formula  method  mean atomic volume [Å^3/atom]
laurionite-type barium chloride hydroxide  r2SCAN+rVV10  17.7